Computed values

non-crystalline In–Ga–Zn oxide with [In]:[Ga]:[Zn] = 1:3:2, O atom (bonded to 3 Ga; 2.17 Å from the defect) at interstitial H (charge -1; as a hydroxyl; nearest metals Zn at 2.6 Å, Zn at 2.7 Å, Ga at 2.7 Å, In at 2.8 Å and Ga at 2.9 Å); r2SCAN (remark: not checked against measurements; a learned potential made the glass; metals trap two of the electrons, and in HSE06 such forms are almost never as stable as charge +1; without the cell's charged background, about 0.2 eV higher per unit of positive charge; with the core hole its sign may differ); initial-state ΔBE(O 1s) vs. the O mean in the defect-free film 0.79 eV; O 1s BE shift (initial state only, same atom, defective minus pristine) 0.16 eV
cubic GaP, Rh substituting for Ga (Rh_Ga), total spin moment of 1 μB in the +1 charge state and 0 μB in the 0 charge state; DD-r2SCAN (remark: the spin is unsure; a lower electronic state was found; other motions may carry the capture; the carrier changes its orbital on the way; such barriers missed their lab check, and real ones can be far lower); Marcus barrier height for electron trapping at the defect with charge +1 2.15 eV
protolytic elimination of HCl from MoCl4 + CH3CH2OH to form Mo(CH3CH2O)Cl3 in the gas phase; CCSD(T)//ωB97X-D3(BJ) (remark: the same calculation in ωB97M-V missed its lab check on transition metals' reaction enthalpies); reaction enthalpy ΔHr (298 K) 4.3 kJ mol⁻¹
As-doped wurtzite AlN (2.08% anion substitution), Al48N47As supercell, zero stress; r2SCAN+rVV10; ECN of Al 3.9; mean bond length at Al sites 1.896 Å; ECN of N 4.0; mean bond length at N sites 1.894 Å; ECN of As 4.0; mean bond length at As sites 2.241 Å
amorphous In-Ga oxide (In:Ga = 1:5), O atom (neighbours Ga at 1.86 Å (which has 4 O), Ga at 1.87 Å (5 O), In at 2.05 Å (5 O); 3.35 Å from the defect) at an O vacancy (charge 0; the missing O was bonded to 1 In and 2 Ga; nearest metals Ga at 1.3 Å, Ga at 1.4 Å, In at 2.6 Å, Ga at 3.3 Å and In at 3.7 Å), 1 eV broadening, energy scale calibrated to ZnO's measured peak; r2SCAN with a full core hole (remark: not checked against measurements; a learned potential made the glass); oxygen K-edge photoabsorption cross section at peak 1 of 2 0.90 Mb; O K-edge XAS peak cross-section (peak 2 of 2) 1.00 Mb
amorphous InGaZnO4, O atom (bonded to 2 In and 2 Ga; 2.78 Å from the defect) at an O vacancy (charge +2; the missing O was bonded to 2 Ga and 1 Zn; nearest metals Zn at 2.1 Å, Ga at 2.4 Å, Zn at 2.9 Å, Ga at 2.9 Å and In at 3.1 Å); r2SCAN (remark: not checked against measurements; a learned potential made the glass; without the cell's charged background, about 0.2 eV higher per unit of positive charge; with the core hole its sign may differ); initial-state ΔBE(O 1s) vs. the O mean in the defect-free film 0.05 eV; O 1s BE shift (initial state only, same atom, defective minus pristine) 0.14 eV
hydroxylated (0001) surface of hexagonal La2O3 with 10.0 OH groups per square nanometer, band of the antisymmetric deformation of CH3 bonded to Si (6 modes per cell) at the reacting site after the step O-H* + SiMe3(NMe2) → O-SiMe3* + HNMe2, cell covering 1.2 square nanometres; PBEsol (remark: not checked against measurements; one of several forms of this termination; the product may have lower forms); IR intensity per cell from the dynamic dipole normal to the surface 5.6 km/mol
the reaction SiH3SiH2SiH2* → SiH3SiH2* + SiH2* on Ni/Si-terminated NiSi(010) (axes b < a < c); harmonic transition-state theory on RPBE//rev-vdW-DF2 (remark: an adsorbate has partly split; the barrier may be far too high, as the path may not begin at the reactant's lowest pose); log10 of the forward rate constant in s⁻¹ at 200 °C 6.5; log10 of the forward rate constant in s⁻¹ at 300 °C 7.7; log10 of the forward rate constant in s⁻¹ at 400 °C 8.5
wet-etch step in which HF and H3O⁺ in water jointly break the Si-N bond of the SiCN cluster model SiF3-N(CH3)SiH3, reactants plus 3 explicit H2O, preformed etchant complex conc. 1 M, associative mechanism; ωB97M-V/SMD//B3LYP-D4 (remark: this method missed its lab check; rough, as its top isn't a saddle; ωB97M-V's Si-N barriers are far below those from measured etch rates); Gibbs free energy barrier at 25 °C (largest rise from the reactants or any preceding minimum, including off-path minima) 51.6 kJ mol⁻¹; log10 k (Eyring, per bond, k in s⁻¹, 25 °C, 1 M preassociated etchant) 3.8
cubic Y2O3 [Ia-3], Zn on Y's site, charge +1, spin 1, on the Y site with 6 O at a mean 2.28 Å, about C2 symmetry, nucleus: Zn with 4 O at 2.00 to 2.17 Å, part of the defect, 2.8 Å from the atom with the most spin; PBEsol on HSE06 geometries (remark: a lower, rearranged state exists; the isotropic part lacks core polarization); ⁶⁷Zn Fermi contact parameter a -7.53 MHz; ⁶⁷Zn dipolar hyperfine coupling T (A∥ = a_iso + 2T) -0.51 MHz
gaseous OsCp2, name: bis(cyclopentadienyl)osmium; G0W0@ωB97X-D3(BJ)//ωB97X-D3(BJ) (remark: not checked against measurements); binding energy of the occupied level numbered 7 from the HOMO, degenerate sets counted once 14.0 eV; binding energy of the occupied level numbered 8 from the HOMO, degenerate sets counted once 14.2 eV; binding energy of the occupied level numbered 9 from the HOMO, degenerate sets counted once 17.3 eV; binding energy of the occupied level numbered 10 from the HOMO, degenerate sets counted once 17.7 eV; binding energy of the occupied level numbered 11 from the HOMO, degenerate sets counted once 17.9 eV; binding energy of the occupied level numbered 12 from the HOMO, degenerate sets counted once 22.6 eV
polar orthorhombic (Pca21) HfO2 with Sr on 6.25% of the cation sites and Mo on 6.25% of the cation sites, stress-free, one quasi-random Hf28Sr2Mo2O64 cell, single domain, axis 1 the long one and 3 along the polarization as counted from fluorite; r2SCAN (remark: not checked against measurements); C11 266 GPa; C22 360 GPa; C33 363 GPa; C23 115 GPa; C13 76 GPa; C12 97 GPa
clean α-Al2O3(1-102) surface, ordered monolayer of the carboxylic acid C13H26O2 (R-COOH → RCOO* + H*, R = dodecyl, H* on a surface anion), Γ = 4.11 molecules nm⁻², 1/cell; r2SCAN+rVV10 on rev-vdW-DF2 geometries (remark: this kind of calculation missed its lab check; such changes were mostly too negative); coating-induced vacuum level shift without band bending -1.41 eV
cubic diamond (C), complex of a substitutional O dopant and a substitutional N dopant (O_C–N_C), charge 0, spin 1/2, about Cs symmetry, nucleus: O with 2 C at 1.39 Å, part of the defect, 2.01 Å from the atom with the most spin; r2SCAN on HSE06 geometries; ¹⁷O quadrupole coupling constant -12.8 MHz; spin density integrated over the atom's Voronoi cell 0.098 electrons
Al3Ir [P6_3/mmc, hexagonal], rearranged defect that started as N on the Al site, starting from the Al 2b Wyckoff position; LAK + defect scattering theory (remark: not checked against measurements; the lattice has imaginary phonons in one or more functionals; may not be converged with the cell's size; a host atom left its site as it relaxed; may depend on the cell's size); orientationally averaged specific residual resistivity (dilute limit) 114 μΩ cm per at.%
cyclo[C(CH2CH3)(SiH)CHCHCHCH] adsorbed on Co/Si-terminated CoSi2(110); rev-vdW-DF2 (remark: this method missed its lab check); energy of formation from CH4(g), SiH4(g) and H2(g) 5.64 eV
amorphous form of In2O3, O atom (bonded to 4 In; to 3 In without the defect; 2.19 Å from the defect) at interstitial H (charge -1; as a hydroxyl; nearest metals In at 2.4 Å, In at 2.6 Å, In at 2.6 Å, In at 2.9 Å and In at 2.9 Å); HSE06 on r2SCAN geometries (remark: such values missed their lab check; a learned potential made the glass; it may ionize in a larger cell; metals trap two of the electrons, and in HSE06 such forms are almost never as stable as charge +1; includes a lasting rearrangement of the glass); NQCC C_Q for ¹⁷O -3.33 MHz
amorphous Ga-Zn-O with Ga:Zn = 5:1, Zn atom (bonded to 5 O; 2.37 Å from the defect) at interstitial H (charge +1; as a hydroxyl; nearest metals Ga at 2.3 Å, Zn at 2.4 Å, Zn at 2.8 Å, Ga at 3.0 Å and Ga at 3.3 Å); r2SCAN (remark: such values missed their lab check; a learned potential made the glass); ⁶⁷Zn NQCC (C_Q) -6.7 MHz; quadrupolar asymmetry parameter ηQ 0.47
HCOOH(ads) → HCOO(ads) + H(ads) on acetylacetonate-covered Rh(111) (1.9 ligands/nm²), 1.57 nm² cell, acac: acetylacetonate; RPBE//rev-vdW-DF2; activation energy from the adsorbed reactant 0.40 eV; ETS − E(separately adsorbed products) 0.65 eV
α-quartz SiO2 [P3221], Sn on Si's site next to interstitial H, in its lowest form at each charge; DD-r2SCAN (remark: not checked against measurements); Ω_rel for q = +1 with EF at the valence-band maximum 10.0 Å³; trace of the relaxation volume tensor for q = +1, EF at the CBM 30.7 Å³; change in formation energy per unit tensile biaxial strain in the (001) plane for charge state +1 with the Fermi level at the valence band maximum -43 meV/%; minimum ∂E_form/∂ε over orientations, uniaxial tension along [100] with lateral relaxation, charge state +1, Fermi level at Ev -49 meV/%; max. dE_f/dε over orientations (uniaxial stress ∥ [100], tensile ε > 0, q = +1, EF = E_VBM) 23 meV/%
NiAl [Pm-3m, cubic], Ti–O complex, with Ti substituting for Al and O sitting off-center in the Ni vacancy,, structure type: CsCl, supercell: 108 sites, pair distance: 1.97 Å, site-to-site distance: 2.48 Å, shared host neighbors: 3, O coordination: 3 Al + 1 Ni; RPBE on rescaled r2SCAN geometries (remark: not checked against measurements; may include binding to the vacancy beside O); binding energy Eb (positive values indicate an attractive interaction) 0.492 eV
HfSiO4 [I4_1/amd, tetragonal], complex of a Si antisite on the Hf site and a Si antisite on the Hf site (Si_Hf–Si_Hf), charge +2, spin 1, about C1 symmetry, nucleus: Si with 4 O at 1.60 to 1.71 Å, part of the defect, 7.06 Å from the atom with the most spin; DD-PBE0 on HSE06 geometries (remark: the isotropic part lacks core polarization); isotropic hyperfine constant a(²⁹Si) -0.01 MHz; ²⁹Si dipolar hyperfine coupling T (A∥ = a_iso + 2T) -0.05 MHz
P6₃mc phase of AlN with 1.39% of its nitrogen atoms replaced by oxygen (6.7×10²⁰ cm⁻³), neutral dopants in a periodic supercell, undoped r2SCAN lattice parameters, without SOC; TASK on r2SCAN geometries (remark: the same calculation in HSE06 missed its lab check); calculated doping-induced band gap change between the host-like band edges -0.167 eV
NiSi2 [Fm-3m, cubic], Pd substituting for Si (Pd_Si); r2SCAN (remark: not checked against measurements; may not be converged with the cell's size); heat of solution of palladium (references: bulk Pd and bulk Si) -1.20 eV
wurtzite GaN, complex of In substituting for Ga and Be substituting for Ga (In_Ga–Be_Ga), charge 0, spin 1/2, about C1 symmetry, nucleus: Be with 3 N at 1.68 to 1.72 Å, part of the defect, 2.67 Å from the atom with the most spin; r2SCAN on HSE06 geometries; isotropic part of the beryllium-9 hyperfine coupling tensor 1.47 MHz; ⁹Be dipolar HFC constant A_dip (A∥ = A_iso + 2A_dip) -0.44 MHz; beryllium-9 nuclear quadrupole coupling constant (NQCC) 2.03 MHz; spin density integrated over the atom's Voronoi cell 0.001 electrons
the aqueous cleavage of the Si-O bond of Si(OSiH3)F2-OSiH3 (a cluster model of SiO2) by HF2⁻, 6 further explicit waters, etchant at 1 mol/L, associative path; LC-ωPBE-D3(BJ)/SMD//B3LYP-D4 (remark: this method missed its lab check); Gibbs free energy of association of the separated reactants into the reactant complex at 25 °C 29.9 kJ mol⁻¹; Gibbs free energy of the first transition state (Si-F bond formation) relative to the separated reactants at 25 °C 31.8 kJ mol⁻¹; Gibbs free energy of the first intermediate (adduct) relative to the separated reactants at 25 °C 6.1 kJ mol⁻¹; G(TS2) − G(separated reactants) for the Si–F bond-forming and H-transfer step at 25 °C 37.2 kJ mol⁻¹; free energy of intermediate 2 (an adduct) with respect to the isolated reactants at 25 °C 6.3 kJ mol⁻¹; ΔG(separated reactants → adduct IM3) at 25 °C -0.2 kJ mol⁻¹
the reaction Ir(cyclo[CCH2CH2CHCHCH2CH2CH])(MeCp)* → Ir(MeCp)* + cyclo[CCH2CH2CHCHCH2CH2CH]* on Ir(111) precovered with 3.7 N per nm², 1.61 nm² cell; optB88-vdW//rev-vdW-DF2 (remark: the same calculation in rev-vdW-DF2 missed its lab check on clean surfaces' barriers; an adsorbate's ring lies on the surface, and has nearly left its metal; DFT didn't follow the whole path); activation energy from the adsorbed reactant 1.86 eV
one Re atom on free-standing monolayer 1H-WSe2 with O in place of one Se of the upper face; HSE06+rVV10 on r2SCAN+rVV10 geometries (remark: not checked against measurements; a trap on the path costs more to leave; leaving the opening costs more); ΔE‡ for upward passage through the sheet, relative to the landing site on the lower face 1.10 eV
V_Al near the Al2O3/Al0.25Ga0.75N(0001) interface, 0.8 Å into the Al0.25Ga0.75N from interface 1, the Ga face, (0001), of Al0.25Ga0.75N against Al2O3, at a site bonded to 3 N + 1 O, Fermi level at the VBM of Al0.25Ga0.75N, against fcc Al; HISS (remark: one site in one model; the defect moves or rebonds away from this site; includes a wider rearrangement of the stack; not converged with the cell's size; a hybrid's energy for a metal is a doubtful reference; not checked against measurements); defect formation energy E_f for q = +4 2.35 eV; defect formation energy E_f for q = +3 3.19 eV
perovskite SrHfO3 with 1 Bi and 1 Na both substituting for Sr per 8 formula units, lowest-energy configuration found, zero stress, space group P1, pseudocubic axes with a ≤ b ≤ c; r2SCAN+rVV10 (remark: not checked against measurements; functionals give different space groups); lattice parameter along the a axis 4.056 Å; lattice parameter b 4.061 Å; cell parameter along the c axis 4.077 Å; cell volume divided by the number of formula units 67.15 Å³; avg. ∠M–X–M (X = anion linking MX₆ octahedra) 155.5 deg; maximum lattice angle deviation from 90° 0.5 deg
Si-I, complex of a substitutional Te dopant and a substitutional Ga dopant (Te_Si–Ga_Si), ground-state structure at each charge state q; HSE06; Ω_rel at q = 0 14.3 Å³; rate of change of formation energy with (001) in-plane biaxial tensile strain at charge 0 -110 meV/%; dE_f/dε for uniaxial stress ∥ [110] (ε > 0 in tension, q = 0, min. over orientations) -67 meV/%; strain sensitivity of the defect formation energy under [110] uniaxial tensile stress, signed maximum over orientations (q = 0) -36 meV/%
wurtzite AlN [P6_3mc, hexagonal], complex of Ti substituting for Al and Li substituting for Al (Ti_Al–Li_Al), charge -1, atom: N with 1 Ti at 1.83 Å, 2 Al at 1.86 Å and 1 Li at 2.12 Å, 1.8 Å from the defect; r2SCAN; net Bader charge on N in the ground state -1.97 e; N Bader charge variation ΔQ with respect to the perfect lattice 0.43 e